According to r2SCAN with a full core hole, an O atom (neighbours Ga at 1.85 Å (which has 4 O), In at 2.13 Å (5 O), In at 2.14 Å (5 O)) in low-density non-crystalline InGaZnO4 (mass density 4.75 g/cm³) (defect-free, quenched sample 1, 1 eV broadening, energy scale calibrated to ZnO's measured peak) (remark: such values missed their lab check; a learned potential made the glass) has an E_onset (O K-edge, σ = 0.25 Mb) of 531.71 eV, a centre of gravity of the oxygen K-edge X-ray absorption spectrum over 528–548 eV of 538.48 eV, a 1st peak energy in O K-XANES (of 3 peaks) of 533.9 eV, an energy of the 2nd of 3 peaks in the O K-edge XANES of 535.4 eV and an energy of the 3rd of 3 peaks in the O K-edge XAS spectrum of 541.3 eV.